Simulation summary

TeSe2 (P-1) by r2SCAN → magnetization M 0.00 μ_B/atom